Calculated properties

cubic Ta [Im-3m, cubic], Ga diffusion by exchange with a vacancy, on the Ta sublattice, in a pair with one Ta vacancy by RPBE on r2SCAN geometries (remark: not checked against measurements) => migration barrier (in all three dimensions) 0.86 eV, top of the highest hop in which the guest moves (above the lowest guest-vacancy pair) 0.61 eV, solute-vacancy binding energy (positive if they attract) 0.41 eV
cubic Cu [Fm-3m, cubic], random distribution of Mg on the Cu sublattice, 25.0 defects per 100 lattice sites, static lattice, directionally averaged by r2SCAN + Kubo-Greenwood on PBEsol geometries (remark: the lattice partly rebuilt itself on relaxing; a cell changed shape, which a film might not allow) => residual resistivity 11.5 μΩ cm, residual resistivity per defect concentration 0.46 μΩ cm per % of sites
tetragonal SrTiO3 [I4/mcm, tetragonal], substitutional Hg on the Ti site, charge -1, spin 1/2, about C1 symmetry, nucleus: Hg with 6 O at 2.09 to 2.26 Å, part of the defect and with the most spin by HSE (remark: this charge is never the stable one; some of the distortion may be the host's own) => net spin on the atom (in its Voronoi cell) 0.274 electrons, net s spin on the atom (in its PAW sphere) -0.025 electrons, net p spin on the atom (in its PAW sphere) -0.019 electrons, net d spin on the atom (in its PAW sphere) 0.299 electrons
V-doped SiGe (F-43m, 6.25% of Si sites substituted, 1.5×10²¹ cm⁻³), ordered-alloy model without spin-orbit coupling, periodic arrangement of neutral dopant atoms, undoped bulk r2SCAN cell dimensions by TASK on r2SCAN geometries (remark: not checked against measurements) => calculated band gap of the undoped host 1.105 eV
low-cristobalite SiO2(101) (single-silanol coverage: 4.9 nm⁻²), band of the Si-O stretch of OH bonded to Si (mixed with the bend of OH bonded to Si; motion of the slab's own bonds; the lower in wavenumber of 2 such; one mode per cell) at the reacting site before the step Zr-O-H* + Hf(NMe2)4 → Zr-O-Hf(NMe2)3* + HNMe2 (earlier: ZrCl4 binds at O-H and loses Cl as HCl, then H2O replaces the grafted group's Cl with OH, releasing HCl (three times)), 1.6 nm² supercell by GGA-PBEsol (remark: such values missed their lab check in r2SCAN+rVV10) => harmonic wavenumber 937 cm-1
bare CoSi2(111), ending in a Si-Co-Si trilayer, C atom (in a molecule with no bond to the surface; bonded to 3 H and C; one of 3 alike) of intact adsorbed GaEt3, coverage 0.91 per nm² by r2SCAN ΔSCF on r2SCAN+rVV10 geometries (remark: not checked against measurements; at best metastable, as a reacted form is lower) => core-level C 1s binding-energy shift (relative to C bonded to 3 H and C in gaseous GaEt3, after adding the adsorbate-free surface's work function) -1.65 eV, initial-state part of the C 1s shift (relative to C bonded to 3 H and C in gaseous GaEt3, after adding the adsorbate-free surface's work function) 0.17 eV, final-state (screening) part of the C 1s shift (relative to C bonded to 3 H and C in gaseous GaEt3, after adding the adsorbate-free surface's work function) -1.82 eV
a-InZnO (In:Zn = 1:2), O atom (bonded to 1 In and 2 Zn; 3.87 Å from the defect) at interstitial H (charge +1; as a hydroxyl; nearest metals Zn at 2.4 Å, Zn at 2.5 Å, In at 2.7 Å, In at 2.7 Å and Zn at 3.0 Å) by r²SCAN (remark: such values missed their lab check; a learned potential made the glass) => quadrupole coupling C_Q of ¹⁷O 4.09 MHz, field-gradient asymmetry η 0.41
decomposition of surface-bound OCCH2CC(O)O to surface-bound CCH2CC(O)O and oxygen adatom on Ir(100) by harmonic transition-state theory on rev-vdW-DF2 (remark: this method missed its lab check on barriers) => log10 of the forward rate constant in s⁻¹ (200 °C) 1.8, log10 of the forward rate constant in s⁻¹ (300 °C) 3.6, log10 of the forward rate constant in s⁻¹ (400 °C) 4.8, log10 of the backward rate constant in s⁻¹ (300 °C, per site at unit coverages) 3.4
amorphous phase of In-Ga-Zn-O with 3:1:2 cation stoichiometry, O atom (bonded to 3 In and 1 Zn; 2.79 Å from the defect) at an O vacancy (charge 0; the missing O was bonded to 4 In; nearest metals In at 2.0 Å, In at 2.1 Å, In at 2.2 Å, In at 2.6 Å and Ga at 3.5 Å) by HSE06 on r2SCAN geometries (remark: such values missed their lab check; a learned potential made the glass; includes a lasting rearrangement of the glass) => quadrupole coupling C_Q of ¹⁷O 3.36 MHz
a-GaZnO (Ga:Zn = 1:2), Zn atom (bonded to 4 O at 1.87 to 2.08 Å), quenched, defect-free, sample ID 7 by LAK on r2SCAN geometries (remark: such values missed their lab check; a learned potential made the glass) => quadrupole coupling C_Q of ⁶⁷Zn -30.2 MHz
bixbyite Y2O3, substitutional Ge on the Y site complexed with substitutional Si on the Y site, charge +1, spin 1/2, on the Y site with 6 O at a mean 2.28 Å and the Y site with 6 O at a mean 2.28 Å, about C1 symmetry, nucleus: Y with 6 O at 2.25 to 2.37 Å, 3.79 Å from the atom with the most spin by PBEsol on HSE06 geometries (remark: this charge is never the stable one; the isotropic part lacks core polarization) => isotropic ⁸⁹Y hyperfine coupling a -8.79 MHz, axial ⁸⁹Y hyperfine coupling b (A∥ = a + 2b) -0.90 MHz
cubic Rh [Fm-3m, cubic], brittle cleavage on a (111) plane containing an interstitial oxygen layer, Γ_O = 4.0 nm⁻² (1 per 4 primitive 2D cells), cell charge q = 0, cut between atomic planes spaced by 2.19 Å, post-cleavage state with O on the geometry-optimized surface by r²SCAN (remark: r2SCAN probably overstates the clean faces' magnetism) => work function (of the face with O) 5.71 eV
a-GaZnO (Ga:Zn = 1:5), O atom (bonded to 1 Ga and 2 Zn; 3.02 Å from the defect) at an O vacancy holding one H (charge -1; as H on metal; the missing O was bonded to 4 Zn; nearest metals Zn at 1.6 Å, Zn at 1.7 Å, Zn at 1.7 Å, Zn at 2.2 Å and Zn at 3.5 Å) by r²SCAN (remark: not checked against measurements; a learned potential made the glass; metals trap two of the electrons, and in HSE06 such forms are almost never as stable as charge +1; without the cell's charged background, about 0.2 eV higher per unit of positive charge; with the core hole its sign may differ) => initial-state O 1s binding-energy shift (relative to its element's mean in the defect-free film) -0.11 eV, initial-state O 1s binding-energy shift (relative to the same atom without the defect) 0.01 eV
Zn2SnO4 (P4122) doped with 3.1×10^21 cm^-3 Ce on Zn sites (12.5% substitution), neutral dopant in a periodic supercell, site coordinated by 4 O, undoped r2SCAN lattice parameters, without SOC by LAK on r2SCAN geometries (remark: not checked against measurements) => mean energy of the second-lowest majority-spin Ce f level in the conduction band (above the valence band edge) 4.63 eV, bottom of the second-lowest majority-spin Ce f level in the conduction band (above the valence band edge) 4.33 eV, top of the second-lowest majority-spin Ce f level in the conduction band (above the valence band edge) 4.73 eV, filling of the second-lowest majority-spin Ce f level in the conduction band 0.0 %, share on Ce of the second-lowest majority-spin Ce f level in the conduction band 72 %
regular Si-O bond near the interface of HfO2/SiO2 on Si0.75Ge0.25(001) strained to Si, 1.7 Å into the amorphous SiO2 from interface 1, the upper (001) face of Si0.75Ge0.25 against SiO2, total charge 0, reaction: among the atoms of Si-O + H2, a step that breaks Hf-H and H-H and forms O-H and Si-H by r²SCAN (remark: one path at one site in one model; not checked against measurements) => reaction energy (final less initial state) 2.02 eV
hexagonal ZrB2 [P6/mmm, hexagonal], AlB2 prototype, [2-1-10] tensile loading, all other stresses zero by r²SCAN => transverse strain (perpendicular to the load and to [0001], at 1% tensile strain) 0.0 %, transverse strain (perpendicular to the load and to [0001], at 2.5% tensile strain) -0.1 %, transverse strain (perpendicular to the load and to [0001], at 5% tensile strain) -0.2 %, transverse strain (perpendicular to the load and to [0001], at 7.5% tensile strain) -0.2 %, transverse strain (perpendicular to the load and to [0001], at 10% tensile strain) -0.2 %